Ga₂Cu₂Ni₂TiHf (P4̄m2) was studied in DFT (r2SCAN), where its shear modulus equals 54.3 GPa, its modulus of elasticity in tension equals 147 GPa, its Poisson's ratio σ equals 0.35, its mass per unit volume equals 9.44 g/cm^3, its bulk modulus under hydrostatic loading equals 166 GPa and its universal anisotropy index A^U equals 2.2.
NiMgGeO₄ (Imma) was studied in r²SCAN+U, where its shear modulus equals 100 GPa, its modulus of elasticity in tension equals 256 GPa, its Poisson's ratio σ equals 0.28, its mass per unit volume equals 5.21 g/cm^3, its bulk modulus under hydrostatic loading equals 192 GPa and its universal anisotropy index A^U equals 0.09.